Calculations on a gain peak (mostly the Si-H stretch of SiH bonded to Ge and two Si) in the infrared difference spectrum (after less before, reacting groups only, field normal to the surface, 20 cm-1 line width) of the step H* + H* → H2(g) (with one atom from each of two neighbouring top atoms that aren't dimerised (SiH-H and GeH-H); each site atom also has an outer H) on Si(001)-(2×1) surface covered with adsorbed hydrogen (in-plane cell area of 2.4 nm²) with r2SCAN+rVV10 (remark: not checked against measurements; this method's intensities are noisy on Si and Ge, and weak ones by twofold or more; the product may have lower forms) yield an infrared intensity gained (per cell, as that of one line of the same height) of 14 km/mol.